DFT results

Compound	Symmetry	observed	Method	Result
ZrO2	P42/nmc	static permittivity = 26 (tetragonal, ceramic, 298 K, at 100 kHz)	r²SCAN	static dielectric constant 56
LaPdCuGe2	I-4m2	-	r²SCAN	superconducting gap 0.028 meV; London penetration depth 43 nm; coherence length 4100 nm; Sommerfeld coefficient with phonon enhancement 5.9 mJ/(K² mol of formula units); states of both spins at Fermi level 0.36 per eV per atom; plasma energy 5.4 eV
ErAgTe2	P-42_1m	-	r2SCAN+rVV10	rms displacement along one axis at 298 K (Ag) 0.157 Å; rms displacement along one axis at 298 K (Er) 0.105 Å; rms displacement along one axis at 298 K (Te) 0.107 Å
SnP3	R-3m	-	r²SCAN	mean on site force constant (Sn) 98 N/m; mean on site force constant (P) 157 N/m